At the rev-vdW-DF2 level, sulfur ingress at the (101̄1) face of ruthenium (1.5 S atoms/nm², from its most stable site on the surface to that 2.15 to 4.3 Å deep) (remark: not checked against measurements; the saddle leads to a state with a displaced host atom) shows an overall barrier (without zero-point energy) of 6.05 eV, a zero-point correction to the barrier of -0.01 eV and a rate prefactor (300 °C) of 3.7e+12 s⁻¹.

According to RPBE//r²SCAN+rVV10, the reaction O-GeI3* + H → O-GeI2* + HI (ligand's removal by a hydrogen atom; following O-H* + GeI4 → O-GeI3* + HI; the grafted Ge is bonded to one O of the surface) on α-cristobalite SiO₂(101) with a single-silanol surface concentration of 4.9 × 10¹⁴ cm⁻² (1.63 nm² cell) (remark: not checked against measurements; no saddle was found) has an overall barrier (largest rise from any state to a later one, desorption included) of 0.00 eV.